formula & space group & case & method & remark & result \\
\hline
orthorhombic Be2SiS2Br4 & No. 72 & Al atom occupying a Si lattice site (AlSi) & r2SCAN+rVV10, against HSE06's band edges & relaxed again to a volume 9% smaller than its try's & acceptor energy level E_A measured from the top of the valence band 1.37 eV; energy separation between the deepest defect level and the nearest band edge 1.37 eV; acceptor-related emission peak energy 2.98 eV; classical capture barrier height in the configuration coordinate diagram 9.54 eV \\
tetragonal LaMgPO & No. 129 & Li atom occupying a Mg lattice site (LiMg) & r2SCAN, against HSE06's band edges & - & acceptor energy level E_A measured from the top of the valence band 0.23 eV; energy separation between the deepest defect level and the nearest band edge 0.23 eV \\
orthorhombic InOBr & No. 59 & Mg atom occupying an In lattice site (MgIn) & r2SCAN+rVV10, against HSE06's band edges & - & acceptor energy level E_A measured from the top of the valence band 1.31 eV; energy separation between the deepest defect level and the nearest band edge 1.31 eV \\
rhombohedral ordered AlSe0.5S0.5 & No. 160 & Cd atom occupying an Al lattice site (CdAl) & r2SCAN+rVV10, against HSE06's band edges & relaxed again to a c axis 11% shorter than its try's & acceptor energy level E_A measured from the top of the valence band 0.26 eV; energy separation between the deepest defect level and the nearest band edge 0.26 eV \\
monoclinic Zn2Be2SeS3 & No. 4 & Li atom occupying a Be lattice site (LiBe) & r2SCAN+rVV10, against HSE06's band edges & - & acceptor energy level E_A measured from the top of the valence band 0.39 eV; energy separation between the deepest defect level and the nearest band edge 0.39 eV \\
Nowotny–Juza LiMgAs & - & Ge atom occupying an As lattice site (GeAs) & r2SCAN+rVV10, against HSE06's band edges & - & acceptor energy level E_A measured from the top of the valence band 0.73 eV; energy separation between the deepest defect level and the nearest band edge 0.73 eV; acceptor-related emission peak energy 0.91 eV; classical capture barrier height in the configuration coordinate diagram 0.72 eV \\
chalcopyrite LiGaTe2 & No. 122 & Zn atom occupying a Ga lattice site (ZnGa) & r2SCAN, against HSE06's band edges & with a trapped carrier that spread in a larger cell & acceptor energy level E_A measured from the top of the valence band 0.35 eV; energy separation between the deepest defect level and the nearest band edge 0.35 eV \\
tetragonal CuBTe2 & No. 122 & interstitial H (H_i) & a hydrogen-like model (on r2SCAN+rVV10's band mass) & a hydrogen-like estimate & acceptor energy level E_A measured from the top of the valence band 0.03 eV; energy separation between the deepest defect level and the nearest band edge 0.03 eV \\